Calculations on ZrNbCN (space group P4/mmm) (+1.2% biaxial strain in the (001) plane) with DFT-r2SCAN yield a calculated band gap of 0.00 eV.
Experiment gives unstrained WS2 (2H, P63/mmc) a band gap of 1.35 eV (bulk). With GFN1-xTB (tight binding), we obtain for tungsten disulphide (WS2) (space group P6_3/mmc) (+2% uniaxial strain along [11-20]) a calculated band gap of 1.68 eV.
Experiment gives GaN (P63mc) a band gap of 3.39 eV (2H, 300 K). Calculations on gallium(III) nitride (GaN) with DFT-HSE06 yield a calculated band gap of 2.76 eV.
With DFT-PBE, we obtain for PtMnO4 (space group Cmmm) a calculated band gap of 0.00 eV.